Calculated properties

We ran r2SCAN meta-GGA on an In atom (bonded to 7 O; 3.31 Å from the defect) at an O vacancy (charge +2; the missing O was bonded to 3 In; nearest metals In at 1.9 Å, In at 2.3 Å, In at 2.4 Å, In at 3.1 Å and Ga at 3.2 Å) in amorphous In-Ga-O with In:Ga = 1:1 (remark: not checked against measurements; a learned potential made the glass; without the cell's charged background, about 0.2 eV higher per unit of positive charge; with the core hole its sign may differ) and found that its initial-state In 1s core-level shift (CLS) from the mean In binding energy in the defect-free film is 0.17 eV and its defect-induced initial-state shift in the In 1s binding energy of the same atom is 0.05 eV.

We ran r2SCAN+rVV10 on single Pd atom on suspended monolayer h-BN with a B monovacancy, 4% biaxial tension applied (where it lands) and found that its net Bader charge of Pd is 0.82 e, its Hirshfeld spin population of Pd, N↑ − N↓ is 0.50 μ_B, its total spin magnetic moment is 1 μ_B and its minimum Pd–N distance is 1.91 Å.

We ran r2SCAN ΔSCF on r2SCAN+rVV10 geometries on an F atom (bonded to C; one of 2 alike) of intact adsorbed CHF3 on amorphous Al2O3 with 7.2 F per nm² (coverage 0.90 per nm²) (remark: its lab check passed, but had no case like this; one small patch, and a learned potential made the glass; the surface is metastable, as it has a lower form) and found that its F 1s BE (vs. E_vac of the adsorbate-free surface, one-point calibration to experiment) is 695.30 eV.

When monolayer SnS2 on a polar monolayer of α-In2Se3-type Ga2S3 (1×1 on 1×1 cells, the polar layer strained to fit, as the polar layer's dipole switches from away from SnS2 to toward it) is calculated with HSE06-D3(BJ) on r2SCAN+rVV10 geometries (remark: not checked against measurements), the energy change ΔE is 0.76 meV/Å^2 and the change in the vacuum-to-vacuum electrostatic potential difference, Δ(φ_above − φ_below) is 3.184 V.

We ran G0W0@r2SCAN + r2SCAN relaxation energies on a Si interstitial defect (Si_i) in Al7GaN8 in Cm, #8 (an ordered alloy) (remark: a lower state may be missing; the host's gap may be too narrow; not converged with the cell's size; not checked against measurements) and found that its (0/-) charge transition level above the VBM is 4.61 eV and its (-/2-) charge transition level above the VBM is 4.84 eV.

When a surface O atom (bonded to Ga, and to Si of the adsorbate; 0.3 Å below the adsorbate-free surface's top heavy atom) beside reacted SiHCl3 (split into Cl2HSi (on O and Zn) and Cl (on Ga)) on bare amorphous InGaZnO4 (coverage 0.86 per nm²) is calculated with r2SCAN ΔSCF on r2SCAN+rVV10 geometries (remark: its lab check passed, but had no case like this; one small patch, and a learned potential made the glass; other products may be lower), the O 1s BE (vs. E_vac of the adsorbate-free surface, one-point calibration to experiment) is 537.35 eV, the O 1s binding energy shift relative to the substrate peak is 1.31 eV, the O 1s BE shift from the substrate line (initial-state part only) is 0.31 eV and the core-hole screening contribution to the O 1s BE shift relative to the substrate signal is 1.00 eV.

When a Hf atom (in C13H17HfO; bonded to O and 10 C, and to O of the surface) of the adsorbed product of the step O-H* + Hf(MeCp)2Me(OMe) → O-Hf(MeCp)2(OMe)* + CH4 on hydroxylated monoclinic HfO2(-111) surface (2.3 terminal OH/nm², 2.3 bridging OH/nm²) (coverage 0.76 per nm²) is calculated with r2SCAN ΔSCF on r2SCAN+rVV10 geometries (remark: its lab check passed, but had no case like this; its calibration, in a metal, may not carry over; the product may have lower forms; less sure for a transition metal in a compound), the Hf 4f7/2 BE (vs. E_vac of the adsorbate-free surface, one-point calibration to experiment) is 21.42 eV.

We ran HSE06 on r2SCAN geometries on an In atom (bonded to 5 O; to 6 O without the defect; 2.35 Å from the defect) at an O vacancy holding one H (charge +1; as H on metal; the missing O was bonded to 3 In and 1 Ga; nearest metals Ga at 1.8 Å, In at 2.2 Å, In at 2.3 Å, In at 2.3 Å and In at 3.4 Å) in amorphous In-Ga-Zn oxide (In:Ga:Zn = 5:1:3) (remark: such values missed their lab check, which had only other elements; a learned potential made the glass) and found that its ¹¹⁵In C_Q is 153 MHz.

We ran PBEsol + transition-state theory with r2SCAN vibrations on Ir on Si's site paired with one Si vacancy in IrSi in Pnma (remark: the same calculation in r2SCAN missed its lab check on diffusion in compounds; the perfect crystal would probably distort at 0 K; a lower path may exist; the crystal distorts easily, so it may depend on the cell) and found that its lg D of the migrating defect in the [001] direction (c axis), D in cm² s⁻¹, 300 °C is -16.4.

We ran r2SCAN meta-GGA on an O atom (bonded to 1 In and 3 Zn at 1.98 to 2.10 Å) in amorphous In-Zn oxide (In:Zn = 1:1) (defect-free, quenched sample 3) (remark: such values missed their lab check; a learned potential made the glass; the sign means little, as η is near 1) and found that its ¹⁷O quadrupole coupling constant (C_Q) is -2.11 MHz and its η (EFG) is 0.99.

When reacted HfF4 (split into F2Hf (on O) and 2 × F (on Si)) on dehydrated amorphous SiO2 surface exposing strained silicon atoms and bearing 1.4 free OH groups per square nanometer (coverage 0.69 per nm²) is calculated with r2SCAN on r2SCAN+rVV10 geometries (remark: one small patch, and a learned potential made the glass; the surface is metastable, as it has a lower form; other products may be lower), the vacuum-level shift upon adsorption (vs. the adsorbate-free surface) is 0.28 eV.

When the gas-phase dissociation hmds → (CH3)2SiNSi(CH3)3 + CH3 (parent molecule: bis(trimethylsilyl)aminyl radical) is calculated with r2SCAN-D4//ωB97X-D3(BJ) (remark: not checked against measurements), the bond cleavage energy at 0 K is 1.58 eV.

We ran PBE0-D3(BJ) on r2SCAN+rVV10 geometries on one HF molecule in porous low-k organosilicate glass (SiCOH) with two methyl groups per three Si atoms (simulated as Si27C18O45H54) (at one cell's lowest site, centred 2.24 Å from the nearest atom of the undisturbed glass, closest contact H to O 1.64 Å) (remark: not checked against measurements; the glass is a bond-switching model) and found that its E(host + dissolved gas) − E(host) − E(free gas) is -0.46 eV.

When the reaction GeH2(C2H4)(g) + e⁻ → GeH(C2H4)⁻(g) + H(g) is calculated with PBE0-D3(BJ)//ωB97X-D3(BJ) (remark: not checked against measurements), the thermodynamic threshold energy at 0 K is 1.28 eV.

When the band of the symmetric N-H stretch of weakly hydrogen-bonded NH2 bonded to Hf and Si (one mode per cell) at the reacting site before the step N-HfCl3* + NH3 → N-HfCl2(NH2)* + HCl (earlier: HfCl4 binds at N-H and loses Cl as HCl) on β-Si3N4(0001) with 6.0 NH2 and 6.0 NH per nm² (1.5 nm² cell) is calculated with r2SCAN+rVV10 (remark: not checked against measurements), the IR band intensity per simulation cell (electric field along the surface normal) is 0.0 km/mol.

We ran r2SCAN ΔSCF on r2SCAN+rVV10 geometries on a Si atom (in C3H9Si; bonded to 3 C, and to N of the surface) of reacted SiMe3(NMe2) (split into C3H9Si (on N) and C2H6N (on Ta)) on clean, distorted cubic TaN(100) surface (coverage 0.65 per nm²) (remark: its lab check passed, but had no case like this; the thin slab distorts; the surface is metastable, as it has a lower form; the slab is probably too thin, so it may be 0.4 eV off; other products may be lower) and found that its EB(Si 2p3/2) (EF = 0, calibrated to one experimental line) is 101.45 eV.

When the cleavage of the Si–N bond of the silicon nitride cluster model Si(NH2)2F-NHSiH3 by NH3 in aqueous solution (3 further explicit waters, etchant at 1 mol/L, associative path) is calculated with DLPNO-CCSD(T)/CBS//B3LYP-D4 plus ωB97M-V/SMD solvation (remark: this method missed its lab check; the change with temperature is unreliable; probably overstates the barrier, as another protonated group would leave first; ωB97M-V's Si-N barriers are far below those from measured etch rates), the base-10 logarithm of the per-bond Eyring rate in s⁻¹ at 80 °C and an etchant concentration of 1 mol L⁻¹ is -1.4.

We ran optB88-vdW//rev-vdW-DF2 on the reaction Ti(CH3)Cl3* + AlCl3* → Ti(CH3)Cl2* + AlCl4* on Al-terminated γ-TiAl(110) (remark: this method puts whole depositions too far uphill) and found that its ΔE_rxn (species adsorbed separately) is 0.75 eV.

We ran DFT (PBEsol) on Al-substituted polar orthorhombic HfO2 with Al on 6.25% of cation sites, having compensating vacancies on 1.56% and uncompensated vacancies on 1.56% of its O sites (stress-free, one quasi-random Hf30Al2O62 cell, lowest unconstrained path found for polarization reversal in 32 formula units) (remark: not checked against measurements; the saddle is unconfirmed; a path that begins at a vacancy wasn't tried) and found that its ferroelectric switching energy barrier is 59.2 meV per formula unit.

We ran harmonic transition-state theory on rev-vdW-DF2 on the splitting of adsorbed SiCl into chlorine and silicon adatoms on the PtSi(011) face terminated by its silicon layer (axes chosen so that b < a < c) (remark: this method missed its lab check on barriers) and found that its lg(k_fwd/s⁻¹) at 200 °C is 8.9, its lg(k_fwd/s⁻¹) at 300 °C is 9.5, its lg(k_fwd/s⁻¹) at 400 °C is 10.0 and its lg(k_rev/s⁻¹) at 300 °C, site-normalised, unit coverages is 7.1.

When the reaction Ru(tmm)(CO)3 → Ru(tmm)(CO)3* (between the inhibitors; Ru(tmm)(CO)3 = tricarbonyl(trimethylenemethane)ruthenium) at a full inhibitor layer of trimethylamine (bound by NMe3 → C3H8N* + ½ H2; 3.2 per nm²), less one molecule per cell, on bare Ru(0001) surface (1.57 nm² cell, gas at 10 Pa) is calculated with transition-state theory on rev-vdW-DF2//r2SCAN+rVV10 (remark: not checked against measurements; from a constrained structure, not a true saddle; other bonds change too; the top may be a constrained point on the way into the layer; with estimated vibrations), the log10(r_net / s⁻¹) per site at 150 °C, competing reactions neglected is 1.9, the log10(r_net / s⁻¹) per site at 250 °C, competing reactions neglected is 1.3 and the log10(r_net / s⁻¹) per site at 350 °C, competing reactions neglected is 1.0.

We ran rev-vdW-DF2 on N(CH3)2(ads) on NiSi(111) with Ni/Si termination and found that its closest N(ads)–Si(surf) contact is 1.73 Å, its r_max(C–H), adsorbate-internal bonds is 1.11 Å and its r_max(C–N), adsorbate-internal bonds is 1.46 Å.

We ran HISS on interstitial H in non-crystalline In-Ga oxide of metal ratio In:Ga = 2:1 (180-atom sample no. 2, Fermi level at the conduction band minimum, against ½H2) (remark: a learned potential made the glass; the activation energy is too high, to judge by measurements) and found that its E_form,min + E_mig (long-range), charge +1 is 0.59 eV.

We ran r2SCAN+rVV10//PBE0-D3(BJ) on the gas-phase reaction Al(CH3CH(CH2)CH3)2Cl → AlH(CH3CH(CH2)CH3)Cl + CH3C(CH2)CH3 (remark: the same calculation in ωB97M-V missed its lab check) and found that its ΔHr(T = 298 K) is 112.7 kJ mol⁻¹.